Calculated properties

W2Ga2Al7 in C2/m, (010) surface, 8.1 Å film by HSE06 hybrid DFT (remark: doubtful: it includes the strain energy of another functional's geometry) → surface energy 1.41 J/m²
CaFePN in P4/nmm, No. 129 by GGA-PBEsol → density of states within about 0.4 eV of the Fermi level 0.380 states/eV per atom
TiSnPt2Se8 in P-1, Sb substituting for Se (site 4 of 4), 1 in 16 by HSE12s → density of states within about 0.4 eV of the Fermi level 0.182 states/eV per atom
Ge7Si2C3 in Cm, No. 8, neutral germanium vacancy (V_{Ge}) (site 1 of 7), 36-atom cell, from the pure elements by HSE06 hybrid DFT (remark: doubtful: it includes the strain energy of another functional's geometry) → formation energy 1.20 eV
K2CuO2 in I4/mmm, No. 139 by r2SCAN meta-GGA → magnetic moment 0.20 μB per atom
Hf2Ti2GeSi7 in C2, Zn substituting for Ge, 1 in 4 by r2SCAN meta-GGA → substitution energy 0.75 eV
RuB in I41md, (110) surface, 4.0 Å film by HSE06 hybrid DFT (remark: doubtful: it includes the strain energy of another functional's geometry) → surface energy 3.40 J/m²
Ca2Pt3PdAl4 in P-4m2, No. 115 by v2-sregTM → density of states within about 0.4 eV of the Fermi level 0.485 states/eV per atom
IrRhCoAl3 in P4mm by BLYP → density of states within about 0.4 eV of the Fermi level 0.301 states/eV per atom, spin polarisation near the Fermi level 8.53 %, largest spin moment on one atom 0.320 μB
Sc5ZrRh6 in C2/m, No. 12, palladium-on-rhodium substitution (Pd_{Rh}) (next to 6 Sc and 2 Zr), 1 in 18 by r²SCAN+SOC → density of states within about 0.4 eV of the Fermi level 0.517 states/eV per atom
Sr2SnRuO6 in C2/m by SevenNet-l3i5 (machine-learned potential) → formation energy -1.96 eV per atom
SrCaPtAu(110) surface in F-43m, No. 216, 7.6 Å film by DFT-LDA (remark: doubtful) → density of states within about 0.2 eV of the Fermi level 0.385 states/eV per atom
MgZn2Te3(100) surface in I-4m2, No. 119, 10.9 Å film by GGA-PBEsol → ionization energy 5.34 eV
CaMg6VO8 in P4/mmm, No. 123, neutral oxygen vacancy (Vac_{O}) (next to 5 Mg and 1 V), 32-atom cell by HSE06 hybrid DFT (remark: doubtful) → computed widest gap near the Fermi level 2.778 eV
La2Sc3 in R-3m, Zr substituting for Sc (next to 3 La and 9 Sc), 1 in 21 by GGA-PBEsol → density of states within about 0.4 eV of the Fermi level 1.344 states/eV per atom
LaPdAs in P63/mmc, Zn substituting for As, 1 in 8 by BEEF-vdW (remark: doubtful: the average over energy may be far from the value at the Fermi level itself, and can even change the other way) → density of states within about 0.4 eV of the Fermi level 0.418 states/eV per atom